Simulation summary

| formula | symmetry | case | method | remark | result |
|---|---|---|---|---|---|
| HfO2 | Pca21 | Al on Hf's site next to a vacancy of O, charge 0, spin 1/2, on the O site with 4 Hf at a mean 2.18 Å, about C1 symmetry, nucleus: Hf with 7 O at 2.06 to 2.25 Å, 3.75 Å from the atom with the most spin | PBEsol on HSE06 geometries | the electron may be partly the host's own | net spin within the atom's Voronoi cell 0.006 electrons |
| InGaZnO4 (R3m) with Ti on 4% of the Zn sites (4.9×10²⁰ cm⁻³) | - | crystal with Ga and Zn in separate layers, periodic array of neutral dopants, at the undoped r2SCAN lattice, no spin-orbit coupling | TASK on r²SCAN geometries | the same calculation in HSE06 missed its lab check | theoretical energy gap change of the dopant-free host with an equal number of excess electrons in a homogeneous neutralizing background -0.027 eV; increase in the absorption threshold energy on adding the same number of electrons to the undoped host in jellium 1.041 eV; optical effective mass for the same electron doping modelled by a uniform neutralising background instead of dopants 0.417 m_0; unscreened plasma frequency of the undoped host with the same number of electrons in a jellium background 1.80 eV |
| amorphous InGaZnO_x (In/Ga/Zn molar ratio 1/1/4) | - | O atom (neighbours Zn at 1.88 Å (which has 4 O), In at 2.06 Å (3 O), In at 2.14 Å (5 O); 2.91 Å from the defect) at an O vacancy with one H 3.6 Å away (charge 0; as H on metal; the missing O was bonded to 2 In and 2 Zn; the metals nearest to the vacant site are In at 1.9 Å, In at 2.2 Å, Zn at 2.3 Å, Zn at 2.5 Å and In at 3.5 Å) | LAK on r²SCAN geometries | not checked against measurements; a learned potential made the glass; it may ionize in a larger cell; this form is never the stable one in HSE06 | isotropic hyperfine interaction constant of the ¹⁷O nucleus -63.2 MHz; smallest-magnitude principal value of the ¹⁷O hyperfine tensor -51.4 MHz; principal ¹⁷O hyperfine coupling constant of intermediate magnitude -51.7 MHz; ¹⁷O hyperfine principal value (largest in magnitude) -86.6 MHz |
| non-crystalline In-Ga oxide of metal composition In:Ga = 1:2 | - | O atom (bonded to 2 In and 1 Ga; 2.55 Å from the defect) at an O vacancy holding two H (charge 0; as two H on metals; the missing O was bonded to 1 In and 2 Ga; nearest metals Ga at 2.0 Å, Ga at 2.2 Å, In at 2.3 Å, Ga at 2.8 Å and Ga at 3.5 Å) | r2SCAN | not checked against measurements; a learned potential made the glass; with the core hole its sign may differ | O 1s binding energy shift without final-state effects, relative to the O average in the defect-free film -0.29 eV; defect-induced initial-state shift in the O 1s binding energy of the same atom 0.02 eV |